{"compound": "the second transition state in the aqueous cleavage of the Ge-F bond of Ge(OH)3-F by H3PO4", "system": "3 further explicit waters, etchant at 1 mol/L, associative path; at this point: Ge-F breaks and H transfer", "method": "ωB97M-V/SMD//B3LYP-D4", "Wiberg bond order (WBO) of the germanium–fluorine bond to the leaving group": 0.14, "IAO net charge q(Ge) of the central atom [e]": 1.79, "partial charge on the leaving fluorine from intrinsic atomic orbital analysis [e]": -0.64}
{"compound": "the first transition state in the aqueous cleavage of the Ge-F bond of [GeF4-F]⁻ by water", "system": "3 further explicit waters, in pure water, associative path; at this point: Ge-O forms", "method": "ωB97M-V/SMD//B3LYP-D4", "Wiberg bond order (WBO) of the germanium–fluorine bond to the leaving group": 0.61, "IAO net charge q(Ge) of the central atom [e]": 1.96, "partial charge on the leaving fluorine from intrinsic atomic orbital analysis [e]": -0.58}
{"compound": "second transition state in the aqueous cleavage of the Ge-F bond of [GeF4-F]⁻ by water (helped by HF)", "system": "3 further explicit waters, etchant at 1 mol/L, associative path; at this point: Ge-F breaks and 4 H transfers", "method": "ωB97M-V/SMD//B3LYP-D4", "Wiberg bond order (WBO) of the germanium–fluorine bond to the leaving group": 0.09, "IAO net charge q(Ge) of the central atom [e]": 1.89, "partial charge on the leaving fluorine from intrinsic atomic orbital analysis [e]": -0.55}
{"compound": "intermediate in the aqueous cleavage of the Ge-F bond of Ge(OH)3-F by HCl", "system": "3 further explicit waters, etchant at 1 mol/L, its parts already together, associative path; at this point: adduct", "method": "ωB97M-V/SMD//B3LYP-D4", "Wiberg bond order (WBO) of the germanium–fluorine bond to the leaving group": 0.48, "IAO net charge q(Ge) of the central atom [e]": 1.66, "partial charge on the leaving fluorine from intrinsic atomic orbital analysis [e]": -0.61, "Wiberg bond index of the newly formed Ge–Cl bond": 0.57}